Calculated properties

r2SCAN+rVV10 gives PbCuHf2 in P4/nmm an E_f of -0.03 eV atom⁻¹.